Calculated properties

| compound | space group | case | theory | remark | result |
|---|---|---|---|---|---|
| Heusler FeCo2Ga | - | Pt on the Ga site, site fraction 1/8 | DFT-r2SCAN | - | substitution energy 0.84 eV |
| Pb3SnO6 | R-3 | In substituting for Pb (site 1 of 2), 8.33% In | rev-vdW-DF2 | doubtful: the moment doesn't fit the electron count, so bands are partly filled on this k-mesh | computed widest gap near the Fermi level 1.072 eV; computed gap between filled and empty levels 0.000 eV |
| SrCo2Ga2 | I4/mmm | (100) surface, 4.1 Å film | DFT (LDA) | - | magnetic moment 0.38 μB per atom |
| Mg2Al2Se3Te2 | P-3m1 | - | r2SCAN+D3(BJ) | - | computed band gap 2.25 eV |